Simulation summary

| Compound | System | Method | Remark | Electric quadrupole interaction constant C_Q(⁶⁷Zn) [MHz] |
|---|---|---|---|---|
| amorphous InGaZnO4 of low density (5.24 g/cm³) | Zn atom (bonded to 4 O; 2.98 Å from the defect) at an O vacancy holding one H (charge +1; as H on metal; the missing O was bonded to 1 In, 1 Ga and 1 Zn; nearest metals Zn at 1.8 Å, In at 2.0 Å, Ga at 2.8 Å, Zn at 3.0 Å and Zn at 3.3 Å) | HSE06 on r²SCAN geometries | such values missed their lab check; a learned potential made the glass; the structure isn't a minimum in HSE06 | -19.6 |